Computed values

Crystal	Symmetry	Method	Result	experiment
Ni3Sn2Sb2	C2/m	MACE-MPA-0 (machine-learned potential)	lowest optical phonon frequency at Γ (imaginary shown as negative) 87.37 cm⁻¹	-
SnS	Pnma	HSE03	calculated VBM–CBM gap 0.87 eV	band gap = 1.08 eV (orthorhombic)